Calculated properties

## In2GaAlO6 (space group Cm)
LDA results
directional harmonic mean hole mass ⟨1/m_h*⟩⁻¹: 2.638 mₑ